[SevenNet-0 (machine-learned potential)] C₂GeSn, 2D sheet (remark: doubtful: the cell and its end members may not have kept one structure): E_mix (reference: GeC and SnC sheets of the same type) = 16.44 meV per atom
[SevenNet-0 (machine-learned potential)] C₄GeSn₃, 2D sheet (remark: doubtful: the cell and its end members may not have kept one structure): E_mix (reference: GeC and SnC sheets of the same type) = 9.365 meV per atom